First-principles data

[LDA] α-CuV2O6 [P-1], (100) surface, 13.3 Å film: theoretical VBM–CBM gap = 0.0 eV
[PBEsol] bct Si [I4/mmm]: G_VRH = 46.78 GPa, E_VRH = 118.2 GPa, C11 = 140.1 GPa, C12 = 56.67 GPa, C13 = 42.66 GPa, C33 = 184.9 GPa [measured: Si (Fd-3m): shear modulus = 67 GPa (polycrystal, 298 K); Si (phase not stated): Young's modulus = 164 GPa (polycrystal, indentation modulus, as-grown fluidized-bed granules, nanoindentation)]